Simulation summary

[HSE06] SiO2 (Cc), -0.75% biaxial strain in the (001) plane: conduction-band effective mass = 0.56 m₀ [expt.: SiO2 (amorphous): electron mass 0.5 m_e (film, tunnelling effective mass, thermally grown thin oxide, Fowler-Nordheim tunnelling)]
[MVS] Au2SiSe3 (Cmc21): conduction-band effective mass = 0.43 m₀
[AM05] ZnRu4V2Si (P4/nmm): mean density of states in a window of roughly ±0.4 eV centred on EF = 0.355 states/eV per atom
[LDA] LiMgP (P4/nmm): volume per atom = 15.1 A^3/atom
[MACE-MPA-0 (machine-learned potential)] WNb (Amm2), +1.6% [001] uniaxial strain: volume per atom = 17.1 A^3/atom
[PBEsol] RhPd3La4 (P-1), P1 ordered phase, 50% dissimilar pairs: volume per atom = 24.0 A^3/atom
[mBEEF] AlB2-type yttrium disilicide, -1% [0001] uniaxial strain: mean density of states in a window of roughly ±0.2 eV centred on EF = 0.538 states/eV per atom, mean Fermi speed = 7.388 10⁵ m/s, total energy per atom referenced to zero strain = 0.505 meV per atom, uniaxial stress σ (positive in tension) = -1.012 GPa
[HSE06] Na2CuSnCl6 (R3), at 2 GPa: mean density of states in a window of roughly ±0.2 eV centred on EF = 0.178 states/eV per atom
[r2SCAN+rVV10] MoNbW6Ta2 (Amm2): volume per atom = 16.3 A^3/atom
[mBEEF] SO3 (P21/c): conduction-band effective mass = 0.83 m₀
[MACE-MPA-0+D3(BJ) (machine-learned potential)] CuSiBiS (R3m) (remark: without LO-TO splitting): highest phonon wavenumber at q = 0 (without LO–TO splitting) = 432 cm-1
[mBEEF] RhRuCa2O6 (C2/m): mean density of states in a window of roughly ±0.2 eV centred on EF = 0.574 states/eV per atom